Calculations on a sheet of InSe (+0.8% uniaxial strain in its plane, at right angles to a shortest lattice vector) with PBE+D3(BJ) yield a calculated band gap of 1.31 eV. Calculations on 15R-SiC in R3m (+2.4% biaxial strain in the (0001) plane, other dimensions held) with PET-OMAD-S+D3(BJ) (machine-learned potential) yield an energy relative to the unstrained cell of 20.88 meV/atom and a mean in-plane stress, positive in tension of 13.01 GPa. With rev-vdW-DF2, we obtain for 2H-tungsten disulphide in P63/mmc, No. 194 a calculated band gap of 0.99 eV. As measured, it has a band gap of 1.4 eV (2H, bulk, indirect). With DFT-r2SCAN, we obtain for Zr2HfO6 in I4/mmm (at 6 GPa) a lattice constant a of 3.561 Å, a lattice constant c of 15.11 Å, a density of 7.922 g/cm³, a mean distance to the nearest neighbour of 2.177 Å, a shortest distance from Zr to its first shell of neighbours of 2.184 Å and a longest distance from Zr to its first shell of neighbours of 2.186 Å. Calculations on monoclinic HfNbO4 in P21, No. 4 with MACE-MPA-0 (machine-learned potential) yield a volume of 11.0 Å³/atom. With DFT (LDA), we obtain for rhombohedral Ga6AlP2As5 in R3m, No. 160 (-1% uniaxial deformation along [0001]) a calculated band gap of 0.79 eV. With DFT-PBEsol, we obtain for calcite-type ScBO3 in R-3c (+2.4% shear strain between [0001] and [1-100]) a calculated band gap of 4.20 eV. Calculations on tetragonal La2AgInSb4 in P-4m2, No. 115 (P = 1.5 GPa) with DFT-r2SCAN yield a density of states within about 0.2 eV of the Fermi level of 0.387 states/eV per atom.